Calculated properties

1. InP (F-43m) with B on 3.12% of the In sites (6.1×10²⁰ cm⁻³), periodic array of neutral dopants, at the undoped r2SCAN+rVV10 lattice, no spin-orbit coupling: TASK on r²SCAN geometries (remark: the same calculation in HSE06 missed its lab check) calculated change in the band gap on doping (between the host-like band edges) -0.227 eV